Simulation summary

non-crystalline InGaZnO4 formed by cooling at 3 kelvin per picosecond, In atom (bonded to 5 O; to 6 O without the defect; 2.51 Å from the defect) at an O vacancy (charge +2; the missing O was bonded to 1 In, 1 Ga and 2 Zn; nearest metals Zn at 2.2 Å, In at 2.5 Å, Ga at 2.7 Å, Zn at 3.0 Å and In at 3.5 Å) by r²SCAN (remark: such values missed their lab check, which had only other elements; a learned potential made the glass; includes a lasting rearrangement of the glass) → ¹¹⁵In NQCC (C_Q) -346 MHz, asymmetry parameter η of the electric field gradient tensor 0.25